First-principles data

## rhombohedral InGaZnO4 (indium gallium zinc oxide) (space group R3m), (11-20) surface, 6.6 Å film
vdW-DF2 results
ionization potential (IP): 6.63 eV

## NaCl (common salt), film, in (110) orientation,, about 8 Å thick, with Ag for the outermost Na
LAK results
ionization potential (IP): 6.93 eV

## monoclinic BiInSb2Te6 (space group Cm), 2D form, 1 layer
PBE+D3(BJ) results
remark: doubtful
ionization potential (IP): 4.92 eV

## karrooite (magnesium dititanate), (001) surface, 9.9 Å film
LDA results
ionization potential (IP): 6.36 eV

## monoclinic Sb4SeTe5 (space group C2/m), (010) surface, 4.2 Å film
PBE+D3(BJ) results
ionization potential (IP): 4.53 eV

## PbSnSe2 (space group R-3m), (11-20) surface, 8.5 Å film
GGA-PBEsol results
ionization potential (IP): 4.58 eV

## trigonal ScGe2SbSe5 (space group P3m1), 2D form, 1 layer
r²SCAN results
remark: doubtful
ionization potential (IP): 4.96 eV

## monoclinic SiGe (space group C2/c), (001) surface, 11.1 Å film, hydrogen-capped
GGA-PBEsol results
ionization potential (IP): 4.79 eV